Calculations on a (100) film of BaZnAl3 (about 13 Å thick) with r2SCAN meta-GGA yield a work function φ of 3.55 eV.

With DFT (PBEsol), we obtain for an In₂Al(001) slab (C2/c) (thickness t = 13.3 Å) a γ_surf of 0.61 J m⁻².

Calculations on HfTi₂Te₆ (P-31m) with PET-MAD-S 1.6 (machine-learned potential) (remark: doubtful: it includes the strain energy of another functional's geometry) yield a formation energy per atom of -0.88 eV/atom.

Calculations on Zn4Cd6SeSTe8 (P1) with DFT (PBEsol) yield a direction-averaged hole mass mh (harmonic mean) of 0.160 m₀ and a formation energy referenced to the Cm phases of Zn₂Cd₃SeTe₄ and Zn₂Cd₃STe₄ of 0.166 meV/atom.

With SOGGA, we obtain for the (10-10) surface of SnSiGe2 (P-3m1) (14.3 Å film, hydrogen-capped) a conduction band minimum below the vacuum level of 4.03 eV.

Calculations on a CoNiCu₂(11-20) slab (R3m) (thickness t = 6.2 Å) with HSE06 hybrid DFT yield an average DOS within approximately ±0.2 eV of the Fermi level of 0.256 states/eV per atom, a spin polarisation in the vicinity of the Fermi level of -2.79 % and a largest local magnetic moment (spin contribution) of 2.281 μB.

Calculations on a nanosheet of In₃Ga₃Se₄Te₂ (Cm) (1-layer-thick film) with r2SCAN+D4 (remark: doubtful: it includes the strain energy of another functional's geometry) yield a formation energy per atom of -0.51 eV/atom.

With HSE06 hybrid DFT, we obtain for Cs2ThCl6 (Fm-3m) a calculated band-gap energy of 6.62 eV.

With vdW-DF2, we obtain for Ag3VSSe3 (R3m) a calculated largest gap near EF of 0.456 eV and a calculated E_gap (HOMO-LUMO) of 0.456 eV.

With PET-OMat-S (machine-learned potential), we obtain for TiAu₃Zn₂ (P4/mmm) a C44 of 52.99 GPa, a VRH Poisson's ratio of 0.385, an aggregate compressional wave velocity VP of 3.466 km s⁻¹, a speed of sound (shear waves, polycrystal) of 1.500 km s⁻¹ and a Debye temperature ΘD from the average sound velocity of 197.9 K.

Calculations on the (110) surface of Ta2VFe (Fm-3m) (8.7 Å film) with r2SCAN meta-GGA yield a γ_surf of 2.83 J m⁻².

Calculations on ordered SrMg₀.₂₅Zn₀.₇₅ (I4/mmm) with WC (remark: doubtful: it includes the strain energy of another functional's geometry) yield a formation energy per atom of -0.05 eV/atom.